compound, space group, case, theory, remark, result
ferroelectric LiNbO3, R3c, +2% biaxial strain in the (0001) plane, r2SCAN meta-GGA, -, elastic strain energy 5.749 meV atom⁻¹; mean in-plane stress σ∥ (positive = tensile) 4.197 GPa
ilmenite NiO3Ti, -, -1.5% uniaxial strain parallel to [0001], SevenNet-l3i5 (machine-learned potential), not the ground state, "elastic strain energy 1.296 meV atom⁻¹; σ (uniaxial, tension positive) -2.653 GPa"
CNH6F, "R3m, #160", under biaxial strain of +0.5% in the (0001) plane, r²SCAN+D3(BJ), -, elastic strain energy 0.058 meV atom⁻¹; mean in-plane stress σ∥ (positive = tensile) 0.232 GPa
Au, -, -0.75% uniaxial strain parallel to [111], r²SCAN+D4, "doubtful: the k-mesh, or the interpolation on it, may be too coarse", "elastic strain energy -0.166 meV atom⁻¹; σ (uniaxial, tension positive) 0.136 GPa"